Computed values

amorphous SiO2 surface model (OH coverage = 4.1 nm⁻²), band of the bend of CH bonded to two C and Hf (mixed with the C-C stretch of CH bonded to two C and Hf; the 3rd highest in wavenumber of 6 such; 2 modes per cell) at the reacting site before the step O-H* + (O)2Hf(C5H5)(NMe2)* → (O)3Hf(C5H5)* + HNMe2 (earlier: HfCp(NMe2)3 binds at O-H and loses NMe2 as HNMe2, then the grafted group loses NMe2 as HNMe2 to another O-H), A_cell = 1.5 nm²
functional: rev-vdW-DF2
remark: not checked against measurements; one small patch, and a learned potential made the glass
integrated IR absorption intensity per cell, polarised along the surface normal: 0.0 km/mol